Crystal & Symmetry & Method & Harmonic average of the effective mass of holes over crystal directions [m₀] & ω_max(Γ) of the simulation cell [1/cm] & Mixing energy relative to Zn2SnSe4 and Zn2SnTe4 in the P-42m structure [meV/atom] \\
\hline
Zn2SnTeSe3 & Cm, monoclinic & r2SCAN & 0.250 & 229.5 & 11.06 \\